Calculated properties

Li6MgBr6Cl2 (Fm-3m) was studied in r2SCAN, where its electronic contribution to the dielectric constant equals 3.09, its lowest Γ-point optical vibrational wavenumber equals -60 cm^-1 and its maximum phonon frequency ω_max at Γ (with NAC) equals 364 cm^-1.
Within r2SCAN, KBH4 (P63mc) is found to have an electronic contribution to the dielectric constant of 2.08, a lowest Γ-point optical vibrational wavenumber of 67 cm^-1 and a maximum phonon frequency ω_max at Γ (with NAC) of 2418 cm^-1.